According to DFT-PBEsol, epsilon-indium sulphide (under +5.4% shear between [11-20] and [1-100]) has a me* of 0.08 m_0.
According to DFT-PBEsol, VMnIrRh in Pmmm (+3% biaxial strain in the (001) plane) (remark: doubtful) has a computed electronic band gap of 0.0 eV.
According to Stillinger-Weber (force field), Hg3Zn2Te5 in Cm (remark: without LO-TO splitting) has a top zone-centre optical mode of 263 1/cm.
According to r2SCAN-L, Sn4TeS7 in P3m1 (+1.5% biaxial strain in the (0001) plane) (remark: doubtful) has a harmonic mean of the directional hole effective masses of 0.603 m_0.
According to r2SCAN+D3(BJ), C18H10Te2 in P21/c (remark: without LO-TO splitting) has a top zone-centre optical mode of 3203 1/cm.
According to WC, YScSb in P4/nmm has an elastic stiffness coefficient c33 of 162.0 GPa, an elastic stiffness coefficient c44 of 39.34 GPa, a polycrystalline Poisson's ratio ν (Hill average) of 0.258, a longitudinal wave speed cL in a polycrystal of 4.913 km s⁻¹, an isotropic aggregate VS of 2.806 km s⁻¹ and a ΘD (elastic) of 318.0 K.
At the vdW-DF-C09 level, TiNi5As in P4/mmm shows an electronic density of states near the Fermi level (within about 0.2 eV) of 0.460 states/eV per atom.
According to DFT (LDA), C2HgN2Se2 in P21/c has a me* of 1.00 m_0.
At the PBEsol+SOC level, CdMn2SSe2 in Imm2 (remark: not the ground state) shows a largest single-site spin moment (m_max) of 4.323 Bohr magnetons and a maximum magnitude of the site-projected orbital moment of 0.008 Bohr magnetons.
According to DFT-PBEsol, FeCu2 in Fmmm (remark: not the ground state) has an electronic density of states near the Fermi level (within about 0.4 eV) of 1.275 states/eV per atom, a largest single-site spin moment (m_max) of 2.050 Bohr magnetons, a magneto-crystalline anisotropy energy per atom (positive values indicate an easy axis) of 0.085 meV atom⁻¹, a Ku of 1.217 MJ/m³ and an orbital magnetic moment of the most magnetic element of 0.076 Bohr magnetons.
According to DFT (r2SCAN), Mo3Ir2NiSi3 in P3m1 has an atomic volume of 16 Å³ per atom.
According to hybrid DFT (HSE06), magnesium boron nitride in P4/mmm (ε_biax = +0.75% in the (100) plane) has a computed minimum direct energy gap of 1.551 eV, an energy difference ΔE with respect to the unstrained lattice of 1.132 meV atom⁻¹ and a half-trace of the in-plane stress tensor (compression negative) of 2.477 GPa.
At the PET-OMat-S (machine-learned potential) level, CoMoSe4 in P2/c shows a lowest optical phonon frequency at Γ (imaginary shown as negative) of 95.21 1/cm.
At the MACE-MPA-0 (machine-learned potential) level, MgNi2 in Fd-3m shows an isotropic shear modulus μ (Hill approximation) of 58.51 GPa, a Young's modulus E in the Hill approximation of 151.3 GPa, an elastic stiffness coefficient c11 of 182.2 GPa, an elastic stiffness coefficient c12 of 91.96 GPa, an elastic stiffness coefficient c44 of 69.60 GPa and a polycrystalline Poisson's ratio ν (Hill average) of 0.293.
In the lab, PtFe (L1_0, P4/mmm) shows a saturation moment per atom of 1.7 μB (approximate value, magnetometry). At the DFT-PBEsol level, PtFe in R-3m shows a net magnetization of 1.5 μ_B/atom.
According to PET-OMat-S (machine-learned potential), HfTiCoIn in P4mm has a compression modulus of 114 GPa.